Simulation summary

1. Zn(N(CH3)2)(C2H5) adsorbed on W(110): rev-vdW-DF2 (remark: this method missed its lab check; some starts fell apart, so it may be short-lived) surface binding energy of the adsorbate, Eb (negative if bound) -2.78 eV, formation energy (reference phases: Zn(s), CH4(g), NH3(g), H2(g)) 1.70 eV
2. interstitial H in amorphous In2O3, 180-atom sample no. 6: HSE06 (relaxed in HSE06) (remark: a learned potential made the glass; the activation energy is too high, to judge by measurements) migration energy for long-range transport measured from the global-minimum site, charge state +1 1.39 eV
3. B substituting for Si at the coincidence interface of C54 TiSi2(001) with Ti-terminated TiN(111), a single solute atom per 1.38 nm², 7:19 in-plane cell ratio, misoriented by 4.2°, TiN strained -3.1%/-3.6%, shortest axis taken as a and longest as c: PBEsol (remark: not checked against measurements; an idealized interface, with no sites tried inside the TiN; the host has moments that may be an artifact; the interface was relaxed in a higher electronic state; the solute relaxes over 1 Å off that site) energy of the solute at its most stable segregation site minus that on a substitutional site in bulk TiSi2 -0.85 eV
4. 4H-SiC (P6_3mc, hexagonal), complex of a P dopant on a Si site and the H interstitial (P_{Si}–H_{i}), hexagonal Si site, spin moment 1 μB in charge state +1 and 0 μB in charge state 0, metastable in charge state +1: HISS + one-dimensional multiphonon theory with HSE06 coupling (remark: one charge is never the lowest (negative U); other routes probably dominate; such values missed their lab check badly, and real capture can be far faster) electron-capture cross section of the +1 charge state at 300 K, direct multiphonon process 2.8e-22 cm²
5. solid Ti(C15H27Si)2 (C15H27Si has SMILES Cc1c(C)c([Si](C)(C)C(C)(C)C)[c-](C)c1C), molecular crystal in P21/c with Z = 2 in the primitive cell, ordered approximant of a disordered structure: r2SCAN-D4//rev-vdW-DF2 (remark: the same calculation in rev-vdW-DF2 missed its lab check on differences between like compounds) magnitude of the static lattice energy (vibrations neglected) 139.7 kJ mol⁻¹, heat of sublimation at 298 K (approximated as static energy − 2RT) 134.8 kJ mol⁻¹, D4 dispersion correction to the static sublimation energy 101.8 kJ mol⁻¹
6. substitutional Sc at a site 4.2 Å below the Ru(0001) surface: RPBE on rescaled rev-vdW-DF2 geometries (remark: the same calculation in rev-vdW-DF2 missed its lab check on pure metals) substitutional energy of Sc at the Ru site (μ_Sc and μ_Ru from the pure solids) -0.09 eV
7. O adatom on a freestanding 1T-phase ZrS2 monolayer: r2SCAN+rVV10 (remark: the same atoms are lower as another defect; not checked against measurements) binding energy of the free neutral atom to the sheet (positive if bound) 3.41 eV
8. C dangling bond (backed by three C, a C on a Si site of the top layer) with N in place of the C near the interface of SiO2 on the polar faces of 4H-SiC (model 4), d = 1.1 Å into 4H-SiC, interface 1: SiO2/Si-face 4H-SiC(0001): r2SCAN (remark: one site in one model; the same calculation in HSE06 missed its lab check) defect level (+1/0) above EV of 4H-SiC 0.46 eV
9. a-HfO2 with an OH site density of 6.7 sites/nm², reaction [C6H6N]* + MoCl5 → Cl* + [C6H6N]MoCl4 at a full inhibitor layer of aniline (bound by aniline + OH* → C6H6N* + H2O; 4.2 per nm²), 10 Pa gas pressure, 1.19 nm² cell: transition-state theory on r2SCAN+rVV10 (remark: not checked against measurements; from a constrained structure, not a true saddle; one patch of a glass that a learned potential made; the adsorbed precursor is ionized, so this holds only at about one per cell; with estimated vibrations) activation energy for reaction out of the adsorbed state from the Arrhenius equation at 400 °C 0.95 eV, log₁₀ of the Arrhenius prefactor for the surface reaction starting from the adsorbed state, in s⁻¹, at 400 °C 11.0, log10 of the rate constant from the adsorbed state in s⁻¹ at 400 °C 3.9
10. cleavage of surface-bound HF into adsorbed F and H atoms on the Al-terminated (110) facet of γ-TiAl: rev-vdW-DF2 length of the breaking F-H bond in the transition state 1.14 Å, absolute value of the transition-state imaginary frequency, frozen slab 808 cm⁻¹, net QTAIM charge on the adsorbate in the transition state -0.61 e, ZPE correction to Ea,fwd -0.12 eV
11. wurtzite AlN with Be on 12.5% of the cation sites and Ge on 12.5% of the cation sites, stress-free, one quasi-random Al36Be6Ge6N48 cell: r2SCAN+rVV10 (remark: not checked against measurements) cell parameter a 3.076 Å, c-axis lattice parameter 4.943 Å
12. a-InGaZnO (In:Ga:Zn = 3:1:1), O atom (bonded to 2 Ga and 1 Zn; 3.47 Å from the defect) at an O vacancy holding two H (charge 0; as two H on metals; the missing O was bonded to 1 In and 3 Zn; nearest metals Zn at 1.9 Å, Zn at 2.1 Å, In at 2.1 Å, Zn at 2.8 Å and Zn at 3.3 Å): HSE06 on r2SCAN geometries (remark: such values missed their lab check; a learned potential made the glass) ¹⁷O quadrupolar coupling constant C_Q 4.57 MHz
13. alpha-quartz SiO2 (P3_221, trigonal), complex of a Hf dopant on a Si site and the H interstitial (Hf_{Si}–H_{i}), charge 0, spin 1/2, about C1 symmetry, nucleus: O with 2 Si at 1.61 to 1.62 Å, 2.33 Å from the atom with the most spin, mean of 2 alike: r2SCAN on HSE06 geometries (remark: this charge is never the stable one; in a test radical the isotropic part was over 25% off the all-electron value) ¹⁷O hyperfine coupling (Axx + Ayy + Azz)/3 -19.5 MHz, oxygen-17 anisotropic hyperfine constant b, defined by A∥ = a + 2b -5.42 MHz
14. *OSiO → *SiO + *O on Al3Ta(110) (Al-terminated): harmonic transition-state theory on r2SCAN+rVV10//rev-vdW-DF2 (remark: the same calculation in rev-vdW-DF2 missed its lab check on barriers; the surface itself rearranges; only an estimate, as no saddle converged) lg(k_fwd/s⁻¹) at 200 °C 5.3, lg(k_fwd/s⁻¹) at 300 °C 6.6, lg(k_fwd/s⁻¹) at 400 °C 7.6, log10 of the backward rate constant in site⁻¹ s⁻¹ at 300 °C and unit coverages 13.0
15. underdense amorphous InGaZnO4 of density 4.75 g/cm³, O atom (bonded to 2 Ga and 1 Zn; 3.35 Å from the defect) at an O vacancy (charge +2; the missing O was bonded to 2 In and 2 Zn; nearest metals Zn at 1.9 Å, Zn at 2.3 Å, In at 2.3 Å, In at 3.0 Å and Zn at 3.3 Å): r2SCAN (remark: such values missed their lab check; a learned potential made the glass; the structure isn't a minimum in HSE06; includes a lasting rearrangement of the glass) ¹⁷O quadrupolar coupling constant C_Q 3.87 MHz, asymmetry ηQ of the quadrupole coupling tensor 0.47
16. gaseous WOF, name: fluorooxotungsten: ωB97X-D3(BJ) Hirshfeld charge of the tungsten atom 0.61 e, Hirshfeld charge of the oxygen atom -0.35 e, Hirshfeld charge of the fluorine atom -0.26 e, integrated spin density on the W atom (Hirshfeld partitioning) 2.98, integrated spin density on the O atom (Hirshfeld partitioning) -0.02, integrated spin density on the F atom (Hirshfeld partitioning) 0.04
17. Mo(110) with half a monolayer of O adsorbed at three-fold hollows in a (2×1) pattern, surface Mo atom (bonded to O and 10 Mo, and to C of the adsorbate; 1.1 Å below the adsorbate-free surface's top heavy atom; one of 2 alike) beside reacted AlMe2Cl (split into CH3AlCl (on Mo and O) and CH3 (on Mo)), surface concentration Γ = 0.89 nm⁻²: RPBE ΔSCF on r2SCAN+rVV10 geometries (remark: its lab check passed, but had no case like this; other products may be lower) EB(Mo 3d5/2) (EF = 0, calibrated to one experimental line) 227.95 eV, binding energy offset of the molybdenum 3d5/2 photoemission peak from the substrate's own peak 0.05 eV
18. cluster of 2 Ru atoms on TiN(111) where the next N layer is replaced in full by F, energetically lowest form found, including reactive binding to the surface: PBEsol (remark: the same calculation in r2SCAN+rVV10 missed its lab check; it reacts with the surface, and a lower structure may well be missing; an idealized termination) energy gain per atom on clustering of isolated adatoms (positive if clustering is favourable) 1.11 eV, formation energy per atom with respect to bulk metal 3.23 eV, binding energy per atom relative to free atoms (positive = bound) 4.54 eV
19. zinc-blende Si0.5Ge0.5, S dopant on a Si site (S_{Si}), alloy with ordered site occupancies, energetically preferred defect structure taken separately for each charge: HSE06 (remark: not checked against measurements) hydrostatic strain-induced shift in formation energy for charge state q = +1 at ΔV/V = -1.5%, with EF at the valence band maximum 32 meV, hydrostatic strain-induced shift in formation energy for charge state q = +1 at ΔV/V = +1.5%, with EF at the valence band maximum -34 meV, strain-induced shift in formation energy under -2% in-plane biaxial strain on (001), q = +1, EF = E_VBM 126 meV, strain-induced shift in formation energy under +2% in-plane biaxial strain on (001), q = +1, EF = E_VBM 90 meV, change in defect formation energy at -1% strain under uniaxial stress along [110], charge state +1, Fermi level at the VBM 77 meV, change in defect formation energy at +1% strain under uniaxial stress along [110], charge state +1, Fermi level at the VBM 19 meV
20. metal–ferroelectric–metal stack (P4mm BaTiO3 (001) film, RuO2 (110) electrodes with O termination, short-circuited), 11 cation planes thick, ending in BaO, rutile RuO2 strained to fit the film, single domain: r2SCAN+rVV10 (remark: not checked against measurements; an interface reacted; sensitive to spin) D-field in the middle of the film 23.7 μC cm⁻²
21. a-TiO2 with an OH site density of 4.1 sites/nm², TiCl4 adsorbed on a full inhibitor layer of aniline (bound by aniline + OH* → C6H6N* + H2O; 2.7 per nm²), less one molecule per cell,, surface cell area 1.46 nm²: transition-state theory on optB88-vdW//r2SCAN+rVV10 (remark: not checked against measurements; one patch of a glass that a learned potential made; with estimated vibrations) Arrhenius parameter Ea of molecular desorption at 250 °C 1.99 eV, log10 of the rate coefficient for molecular desorption in s⁻¹ at 150 °C -6.9, log10 of the rate coefficient for molecular desorption in s⁻¹ at 250 °C -2.4, log10 of the rate coefficient for molecular desorption in s⁻¹ at 350 °C 0.7
22. In ad-cluster of 3 atoms on a freestanding MoS2 sheet one layer thick, lacking one in 16 of its top S atoms, lowest total energy among the structures sampled, no cluster-surface reaction: rev-vdW-DF2 (remark: the same calculation in r2SCAN+rVV10 missed its lab check; each separated part has a vacancy of its own; a much lower form may have been missed; a cluster changed between flat and heaped in this method; the heaped form may be barely stable, or a saddle; the flat form isn't level) energy gain per atom on clustering of isolated adatoms (positive if clustering is favourable) -0.24 eV, binding energy of one atom to the rest of the adsorbed cluster, relative to an isolated adatom (positive if bound) -0.32 eV
23. clean GaAs(110) slab, 1.35 nm² supercell: r2SCAN+rVV10 valence band maximum of the slab relative to vacuum -5.17 eV, conduction band minimum of the slab relative to vacuum -4.08 eV
24. a-InGaZnO (In:Ga:Zn = 1:3:6), O atom (bonded to 1 Ga and 2 Zn; to 1 Ga and 3 Zn without the defect; 2.89 Å from the defect) at interstitial H (charge -1; as a hydroxyl; nearest metals Zn at 2.3 Å, Zn at 2.4 Å, Ga at 2.4 Å, Zn at 2.7 Å and Zn at 2.9 Å): LAK on r2SCAN geometries (remark: such values missed their lab check; a learned potential made the glass; metals trap two of the electrons, and in HSE06 such forms are almost never as stable as charge +1; the sign means little, as η is near 1) ¹⁷O quadrupolar coupling constant C_Q -3.12 MHz
25. diffusion of the Ni self-interstitial in bulk MnP-type NiSi: PBEsol (remark: not checked against measurements; a path might leave an antisite behind) Em 2.02 eV
26. a free-standing (001) film of 3 cation layers cut from α-PbO2-type (Pbcn) GeO2, indexed on a 4.3 × 5.3 × 4.8 Å cell, bare: r2SCAN+rVV10 (remark: not checked against measurements; it may have no barrier to the lower form; only metastable) mean Bader charge of the cations in cation layer 1, counted inward from the surface and averaged over the two faces 2.44 e, mean Bader charge of the cations in cation layer 2, counted inward from the surface and averaged over the two faces 2.59 e
27. reactant complex of the gas-phase oxidative addition WCp2 + Si2H6 → W(SiH3)2Cp2, triplet state: PBE0-D3(BJ)//ωB97X-D3(BJ) (remark: not checked against measurements; strong spin-orbit coupling is left out) enthalpy at 298 K with respect to the infinitely separated reactants -12.7 kJ mol⁻¹
28. an isolated pair of neutral Al and Zr atoms, lowest electronic state found, head-on collision, by centre-of-mass energy: scalar-relativistic CCSD(T) (remark: not checked against measurements; less sure, as one determinant describes the pair poorly) r_min at 1 eV 1.984 Å, r_min at 3 eV 1.828 Å, r_min at 10 eV 1.574 Å
29. lanthanum-doped wurtzite Al0.67Sc0.33N (2.08% of cation sites), stress-free, single Al31Sc16LaN48 special quasirandom structure, collective polarization reversal through the hexagonal-BN-like intermediate: HSE06 on r2SCAN+rVV10 geometries theoretical band gap (at the transition state) 2.69 eV
30. dissociation of SeF4 into SeF3 and F in the gas phase: ωB97M-V//ωB97X-D3(BJ) (remark: not checked against measurements) bond dissociation energy at 0 K 3.86 eV
31. decomposition of CH3NC(CH2)NCH3* to CH3NCNCH3* + CH2* on Si-terminated CoSi2(111) with an overlayer of 16.1 Si atoms nm⁻², supercell area of 1.12 nm²: rev-vdW-DF2 (remark: the barrier may be too high, as the path starts above the reactants' lowest state; the surface itself rearranges) carbon–carbon distance in the transition structure (bond being broken) 2.54 Å, absolute value of the transition-state imaginary frequency, frozen slab 123 cm⁻¹, net QTAIM charge on the adsorbate in the transition state -2.66 e, ZPE correction to Ea,fwd -0.12 eV
32. Si(110) with H termination away from the reaction site, reaction AsH3(g) → AsH2* + H* (dissociative adsorption) at two bonded surface atoms (bare Si and bare Si), 1.25 nm² supercell: transition-state theory on HSE06-D3(BJ)//r2SCAN+rVV10 with a ωB97M-V cluster correction (remark: r2SCAN+rVV10 missed its lab check on barriers) log k (base 10, s⁻¹) referenced to the adsorbed state, T = 800 °C 10.1, log k (base 10, s⁻¹) referenced to the adsorbed state, T = 1000 °C 10.5